HSE06 on r²SCAN+rVV10 geometries run on Y substituting for Hf at a (011)-oriented head-to-tail 90° domain wall in ferroelectric orthorhombic Hf0.5Zr0.5O2 (Pca21), a twin that exchanges b and c, by the operation (a,c,b), cations ordered in planes that alternate along a, charge -1, defect at (0, 0, 0) of the non-polar parent's cell, one defect per 75 Å² of wall (remark: not checked against measurements; the periodic cell distorts the wall's potential step; a deeper place may be missing; uncorrected for its images' field, which can attract the wall) finished: defect–domain-wall binding energy (positive = attractive) = 0.058 eV
LDA on r²SCAN+rVV10 geometries run on Ti in place of Zr at the 180° domain wall on (010) in polar orthorhombic (Pca21) ZrO2, with the tetragonal pattern reversed and the polar layers in register, which is locally Pbca, charge 0, defect at (0, 0, 0) of the non-polar parent's cell, one defect per 54 Å² of wall (remark: not checked against measurements) finished: defect–domain-wall binding energy (positive = attractive) = 0.006 eV, absolute energy difference between the two domains = 0.001 eV
LDA on r²SCAN+rVV10 geometries run on Zr_Ga at the 180° domain wall parallel to (10-10) in hexagonal wurtzite GaN, zigzag IDB* wall, defect charge q = +1, A_wall = 99 Å² per defect (remark: not checked against measurements; uncorrected for its images' field, which can attract the wall) finished: defect–domain-wall binding energy (positive = attractive) = 0.095 eV, absolute energy difference between the two domains = 0.000 eV
PBEsol on r²SCAN+rVV10 geometries run on Gd in place of Hf paired with a vacancy of O at the 180° domain wall on (010) in polar orthorhombic (Pca21) Hf0.5Zr0.5O2, with the tetragonal pattern reversed and the polar layers in register, which is locally Pbca, cations ordered in planes that alternate along c, charge +1, defect at (0, 0, 0) and (0.25, -0.25, -0.25) of the non-polar parent's cell, 3-fold O site, one defect per 53 Å² of wall (remark: not checked against measurements; the defect partly reverses its neighbours; the defect changes its form as the wall passes; a layer can be half reversed, so the wall's places are only nominal; the defect's form is only metastable; uncorrected for its images' field, which can attract the wall) finished: defect–domain-wall binding energy (positive = attractive) = -0.054 eV
PBEsol on r²SCAN+rVV10 geometries run on Si in place of Hf at the head-to-tail 90° domain wall on (011) in polar orthorhombic (Pca21) HfO2, a twin that exchanges b and c, by the operation (a,c,b), charge 0, defect at (0, 0, 0) of the non-polar parent's cell, one defect per 74 Å² of wall (remark: not checked against measurements; the wall slides freely from some places) finished: defect–domain-wall binding energy (positive = attractive) = 0.483 eV
r²SCAN on r²SCAN+rVV10 geometries run on Hf substituting for Ti at the 180° domain wall on (100) in tetragonal BaTiO3, a, b lattice-matched to SrTiO3, defect charge 0 e, position (0.5, 0.5, 0.5) in fractions of the non-polar parent unit cell, 1 defect/65 Å² of domain wall (remark: not checked against measurements) finished: defect–domain-wall binding energy (positive = attractive) = 0.026 eV, absolute energy difference between the two domains = 0.000 eV
r²SCAN on r²SCAN+rVV10 geometries run on B substituting for Al paired with O substituting for N at the 180° domain wall on (10-10) in wurtzite AlN, IDB*, zigzag orientation, q = +1, defect components at r1 = (0.333, 0.667, 0) and r2 = (-0.333, 0.333, 0) (non-polar parent cell), wall cross-section 93 Å² per defect (remark: not checked against measurements; uncorrected for its images' field, which can attract the wall) finished: defect–domain-wall binding energy (positive = attractive) = 0.356 eV, absolute energy difference between the two domains = 0.000 eV
PBEsol on r²SCAN+rVV10 geometries run on H_N at the 180° domain wall parallel to (10-10) in hexagonal wurtzite AlN, zigzag IDB* wall, defect charge q = +2, A_wall = 93 Å² per defect (remark: not checked against measurements; uncorrected for its images' field, which can attract the wall) finished: defect–domain-wall binding energy (positive = attractive) = 0.496 eV, absolute energy difference between the two domains = 0.000 eV
PBEsol on r²SCAN+rVV10 geometries run on protonic defect bonded to O at the (010) 180° domain wall of ferroelectric orthorhombic HfO2 (space group Pca2₁), Pbca-like wall, tetragonal distortion reversed, polar layers in registry, charge state +1, defect at (0.25, 0.25, 0.25) in the nonpolar parent cell, 4-fold coordinated O site, one defect per 53 Å² of wall area (remark: not checked against measurements; the proton changes its anion as the wall passes; a lower form on the path isn't counted; uncorrected for its images' field, which can attract the wall) finished: defect–domain-wall binding energy (positive = attractive) = 0.258 eV
r²SCAN+rVV10 run on Y_Hf–V_O pair at the 180° domain wall lying in the (010) plane of the polar o-phase (Pca2₁) of HfO2, Pbca-like DW, reversed tetragonal mode, in-register polar layers, q = +1, pair at nonpolar parent positions (0, 0, 0) and (0.25, -0.25, -0.25), O site (CN = 3), ADW = 53 Å² per pair (remark: not checked against measurements; the defect partly reverses its neighbours; the defect changes its form as the wall passes; a layer can be half reversed, so the wall's places are only nominal; uncorrected for its images' field, which can attract the wall) finished: defect–domain-wall binding energy (positive = attractive) = -0.056 eV
r²SCAN+rVV10 run on Nb in place of Hf at the 180° domain wall on (010) in polar orthorhombic (Pca21) HfO2, with the tetragonal pattern kept and the polar layers in register, charge +1, defect at (0, 0, 0) of the non-polar parent's cell, one defect per 53 Å² of wall (remark: not checked against measurements; uncorrected for its images' field, which can attract the wall) finished: defect–domain-wall binding energy (positive = attractive) = 0.236 eV, absolute energy difference between the two domains = 0.001 eV
LDA on r²SCAN+rVV10 geometries run on N substituting for O at the 180° domain wall on (100) in tetragonal PbTiO3, a, b lattice-matched to SrTiO3, defect charge -1 e, position (0.5, 0.5, 0) in fractions of the non-polar parent unit cell, 1 defect/65 Å² of domain wall (remark: not checked against measurements; uncorrected for its images' field, which can attract the wall) finished: defect–domain-wall binding energy (positive = attractive) = 0.162 eV, absolute energy difference between the two domains = 0.002 eV
r²SCAN+rVV10 run on Y_Zr–V_O pair at the 180° domain wall lying in the (100) plane of the polar o-phase (Pca2₁) of ZrO2, with the tetragonal pattern reversed and the polar layers in register, charge +1, defect at (0, 0, 0) and (-0.25, -0.25, 0.25) of the non-polar parent's cell, 3-fold O site, one defect per 51 Å² of wall (remark: not checked against measurements; the wall slides freely from some places; the wall is held partway through a step, so it depends on the defects' spacing; uncorrected for its images' field, which can attract the wall) finished: defect–domain-wall binding energy (positive = attractive) = 1.044 eV
PBEsol on r²SCAN+rVV10 geometries run on La in place of Hf paired with a vacancy of O at the 180° domain wall on (100) in polar orthorhombic (Pca21) HfO2, with the tetragonal pattern kept and the polar layers in register, charge +1, defect at (0.5, 0, 0.5) and (0.25, -0.25, 0.25) of the non-polar parent's cell, 3-fold O site, one defect per 51 Å² of wall (remark: not checked against measurements; the defect changes its form as the wall passes; a layer can be half reversed, so the wall's places are only nominal; the wall slides freely from some places; the fixed cell favours places midway through a step; uncorrected for its images' field, which can attract the wall) finished: defect–domain-wall binding energy (positive = attractive) = 0.316 eV
PBEsol on r²SCAN+rVV10 geometries run on Mg substituting for Hf at the 180° domain wall on (010) in ferroelectric orthorhombic (Pca2_1) Hf0.5Zr0.5O2, tetragonal pattern unchanged across the wall, polar layers unshifted, cations ordered in alternating planes ⊥ c, charge q = -2, defect position (0, 0, 0) in nonpolar parent-cell coordinates, wall area 53 Å²/defect (remark: not checked against measurements; the wall slides freely from some places; uncorrected for its images' field, which can attract the wall) finished: defect–domain-wall binding energy (positive = attractive) = 0.045 eV
LDA on r²SCAN+rVV10 geometries run on Al substituting for Hf at a (011)-oriented head-to-tail 90° domain wall in ferroelectric orthorhombic HfO2 (Pca21), (a,c,b) twin with b↔c, q = -1 defect at (0.5, 0.5, 0) in nonpolar parent cell coordinates, DW area 74 Å² per defect (remark: not checked against measurements; the two domains differ here, though by symmetry they shouldn't; the periodic cell distorts the wall's potential step; the wall slides freely from some places; the wall is held partway through a step, so it depends on the defects' spacing; uncorrected for its images' field, which can attract the wall) finished: defect–domain-wall binding energy (positive = attractive) = 0.205 eV